{"formula": "Au3 Cu3 Nb2 Se8", "sg": "P222", "xc": "strained cells' levels (r2SCAN, without spin-orbit coupling)", "hole deformation potential [eV]": 1.0}
{"formula": "Hg2 Th1", "sg": "P63/mmc", "xc": "isotropic Eliashberg theory in r2SCAN", "superconducting critical temperature Tc (isotropic Migdal–Eliashberg, r2SCAN) [K]": 0.0}
{"formula": "Cl4 Cu1 Pt1", "sg": "Pbam", "xc": "HSE06", "calculated minimum direct energy gap [eV]": 2.34}
{"formula": "I1 Na3 Te2", "sg": "P63/mmc", "xc": "Meep, on r2SCAN+rVV10 with the gap of HSE06", "wire-grid PER at 193 nm [dB]": 33.6, "WGP transmittance at 193 nm [%]": 26}
{"formula": "CdZnTeBr2", "sg": "Imm2", "xc": "r2SCAN with the gap of HSE06, with independent particles", "thin-film extinction coefficient (k) at λ = 193 nm": 1.32, "n_film(193 nm)": 2.32}
{"formula": "Al4 As2 S3", "sg": "Pna21", "xc": "r2SCAN+rVV10", "shear modulus [GPa]": 31, "Young's modulus [GPa]": 76}
{"formula": "Be2 Ge1 P4 Sn1", "sg": "P-4m2", "xc": "r²SCAN", "crystal density [g cm⁻³]": 3.69, "signed distance to the hull of all other phases (positive above) [meV per atom]": 21, "cohesive energy per atom [eV per atom]": 3.83}
{"formula": "Bi1 Ir5 Sn6", "sg": "I4mm", "xc": "r²SCAN", "ħω_p (r²SCAN) [eV]": 1.60, "r2SCAN square-wire resistivity ρ (w = 8 nm, T = 300 K) [μΩ-cm]": 166.2, "ρph(77 K) from Ziman's formula with r2SCAN [μΩ-cm]": 12.61, "Drude relaxation time at 300 K (r2SCAN) [fs]": 29.1, "temperature coefficient of the phonon-limited resistivity at 300 K in r2SCAN [% per K]": 0.349, "maximum-to-minimum directional resistivity ratio": 1.54}
{"formula": "Hf1 N3 V1(0001) surface", "sg": "P63/mmc", "xc": "r²SCAN", "remark": "perhaps lowered by a distortion", "surface energy per unit area [J m-2]": 1.1}
{"formula": "LiMg2SbP", "sg": "P21", "case": "(100) surface", "xc": "r2SCAN+rVV10", "remark": "may be polar", "surface energy per unit area [J m-2]": 0.7}
{"formula": "Bi1 Li1 S2", "sg": "P3m1", "xc": "r²SCAN", "shear modulus [GPa]": 16, "Young's modulus [GPa]": 43}
{"formula": "Tl2InAlTe4", "sg": "P4/nbm", "case": "temperature: 600, bands: hse06, carriers: electrons, doping: 19", "xc": "strained cells' levels (r2SCAN, without spin-orbit coupling)", "electron deformation potential [eV]": 2.2}
{"formula": "As4 Bi4 O11 S1", "sg": "Pc", "xc": "r2SCAN+D4", "formation energy from the elements [eV per atom]": -1.3}
{"formula": "Ge1 Mg1 O4 Zn1", "sg": "Imma", "case": "carriers: electrons", "xc": "PBEsol, with the gap widened to HSE06's", "ε∞ (scissor-corrected to the HSE06 gap)": 3.5, "static permittivity εs (HSE06-corrected band gap)": 10.9}
{"formula": "O6 Tm3 Y1", "sg": "Ia-3", "xc": "HSE06", "remark": "4f levels left out", "calculated minimum direct energy gap [eV]": 5.73, "calculated Eg^SOC [eV]": 5.69}
{"formula": "Cu1 Ir1 O2", "sg": "R-3m", "case": "temperature: 300", "xc": "Boltzmann equation in PET-MAD, on a structure that the potential relaxed and DFT didn't", "ratio of coherences' conductivity κC to total lattice thermal conductivity at 300 K (Boltzmann equation, machine-learned force field) [%]": 0.66, "4-phonon scattering normalised by total scattering for heat-transporting modes at 300 K (phonon Boltzmann equation, MLFF) [%]": 19.5, "MLIP-BTE mean free path Λ50 at 50% thermal conductivity accumulation at 300 K [nm]": 36.6, "lattice thermal conductivity κa at 300 K (Boltzmann transport, ML potential) [W/(m·K)]": 20.53, "κL along b at 300 K (BTE, MLIP) [W/(m·K)]": 20.53, "κL along c at 300 K (MLIP-BTE) [W/(m·K)]": 19.48}
{"formula": "Se2 Te1 Zr1", "sg": "P21/c", "xc": "HSE06", "hole Fermi surface complexity factor (HSE06)": 1.7, "HSE06 hole effective mass along the lightest direction [m_0]": 0.43, "HSE06-calculated hole mass mh along the highest-mass direction [m_0]": 2.29, "minimum same-k energy spacing between the topmost valence band and the next near the valence band maximum in HSE06 [eV]": 0.08, "assured Nv*K* for holes (HSE06)": 1.7, "assured valence-band density of states effective mass at the HSE06 level [m_0]": 1.21}
{"formula": "As1 Sn2", "sg": "P-3m1", "xc": "r2SCAN+rVV10", "cell volume per atom [Å³ per atom]": 25}
{"formula": "Be1 N2 Zr1", "sg": "P3m1", "xc": "HSE06", "calculated band gap Eg [eV]": 3.0}
{"formula": "B2 Co2 Sc1", "sg": "I4/mmm", "xc": "r²SCAN", "net magnetization [μB/atom]": 0.0}
{"formula": "CdSb2O4", "sg": "P42/mbc", "xc": "r²SCAN", "crystal density [g cm⁻³]": 5.58, "signed distance to the hull of all other phases (positive above) [meV per atom]": 5, "cohesive energy per atom [eV per atom]": 3.85}
{"formula": "Sc1 Zr2", "sg": "R-3m", "xc": "r²SCAN", "net magnetization [μB/atom]": 0.0}
{"formula": "Cu3 O4 V1", "sg": "I-42m", "xc": "r2SCAN+U", "crystal density [g cm⁻³]": 5.40, "signed distance to the hull of all other phases (positive above) [meV per atom]": 6}
{"formula": "Sr4PdH3O3", "sg": "I4mm", "case": "(110) surface", "xc": "r2SCAN+rVV10", "surface energy per unit area [J m-2]": 0.8}
{"formula": "C2 Li1 N4 Sc1", "sg": "C2/m", "xc": "HSE06", "ε_inf": 3.83, "lowest optical phonon frequency ω_opt(Γ) [cm^-1]": 153, "highest Γ-point phonon frequency including LO–TO splitting [cm^-1]": 2306}
{"formula": "Be1 I12 Y6", "sg": "Pm", "xc": "r²SCAN", "remark": "the magnetic order is undecided", "net magnetization [μB/atom]": 0.2}
{"formula": "CoNi6Cu", "sg": "P4/mmm", "xc": "r²SCAN", "remark": "the magnetic order is undecided", "net magnetization [μB/atom]": 0.0}
{"formula": "Al2 Mo2 Nb2 Re1 V1", "sg": "C2", "xc": "r²SCAN", "net magnetization [μB/atom]": 0.0}
{"formula": "Al2 H1 Li1 O4", "sg": "R-3m", "xc": "HSE06", "calculated minimum direct energy gap [eV]": 8.22}
{"formula": "Al1 Lu1 O3", "sg": "Pnma", "case": "gap: G0W0", "xc": "r2SCAN with the gap of G₀W₀@r2SCAN, with independent particles", "largest principal value of the long-wavelength refractive index n∞": 1.88, "Wemple–DiDomenico oscillator energy [eV]": 13.5}
{"formula": "MgTe2", "sg": "Pbca", "xc": "r2SCAN+rVV10", "formation energy from the elements [eV per atom]": -0.7}
{"formula": "Co3 Fe10 Si11(0001) surface", "sg": "P3", "xc": "r²SCAN", "surface energy per unit area [J m-2]": 2.3}